We ran DFT-r2SCAN on a (210) slab of AgTe2 (space group Pa-3) and found that its work function is 5.05 eV.
When Au2CaO4 (space group I41/a) is calculated with QSGW, the calculated band gap is 4.32 eV.